Computed values

## In5P2Sb3 in Immm, (010) surface, 11.5 Å film
DFT-LDA results
computed band gap: 0.00 eV

## ZrTiN in Pmmn, (100) surface, 9.5 Å film
r2SCAN meta-GGA results
workfunction: 2.89 eV

## Ni2Au3CuSn6 in P-31m, (11-20) surface, 7.2 Å film
vdW-DF-cx results
workfunction: 4.26 eV

## Ni₂PtRhGe₂ in P4mm, aluminum on the germanium site (next to 4 Ni, 4 Pt and 1 Rh), Al doping level: 25%
HSE06 hybrid DFT results
density of states N(E) averaged over approximately EF ± 0.4 eV: 0.349 states/eV per atom

## Co2Ag2Cu in R3m, (11-20) surface, 5.3 Å film
r2SCAN meta-GGA results
specific surface energy: 1.32 J/m^2

## ZnCd₂Te₃ in Pm, neutral tellurium vacancy (site 4 of 6), 24-atom supercell, referenced to the pure elements
r2SCAN meta-GGA results
defect formation energy: 2.91 eV

## kullerudite (nickel diselenide), (100) slab, t_film = 4.8 Å
MACE-MPA-0 (machine-learned potential) results
specific surface energy: 0.69 J/m^2

## Hf₅YN₆ in C2/m
OFR2 results
density of states N(E) averaged over approximately EF ± 0.4 eV: 0.304 states/eV per atom

## (100)-oriented In₂AuBaGe surface in I4mm, t_film = 9.3 Å
r2SCAN meta-GGA results
specific surface energy: 0.68 J/m^2

## pentavanadium octasulfide in C2/m, molybdenum on the vanadium site (site 2 of 3), 1-in-10 replacement
r2SCAN+D3(BJ) results
remark: doubtful: it includes the strain energy of another functional's geometry
energy of substitution: 0.39 eV

## Pb₂CaBr₆ in C2/m
rVV10 results
remark: without LO-TO splitting
highest Γ-point phonon frequency: 211 cm⁻¹

## MoW₃S₄Se₂Te₂ in P3m1, arsenic on the sulfur site (site 4 of 4), 1-in-16 replacement
HSE06+D3(BJ) results
computed highest occupied to lowest unoccupied eigenvalue gap: 0.000 eV

## Zn₂Ca₂AsPH₂ in Cm
r2SCAN meta-GGA results
mean interatomic distance between phosphorus and its 3 nearest neighbouring atoms: 2.405 Å
mean interatomic distance between arsenic and its 3 nearest neighbouring atoms: 2.481 Å

## ErSCl in Pmmn
PBEsol+SOC results
magnetization M: 0.94 μ_B/atom

## (001)-oriented Al₆Ir₅ surface in Immm, t_film = 12.7 Å
SevenNet-0 (machine-learned potential) results
specific surface energy: 1.64 J/m^2

## (110)-oriented Pd₂Nb surface in I4/mmm, t_film = 7.1 Å
SevenNet-l3i5 (machine-learned potential) results
specific surface energy: 1.17 J/m^2